Calculated properties

AM05 run on Ga2BiSbTe6, two-dimensional (2D) nanosheet (remark: doubtful: the cell and its end members may not have kept one structure) finished: energy of mixing from Bi3SbTe6 and Ga3SbTe6 as such sheets = 25.41 meV/atom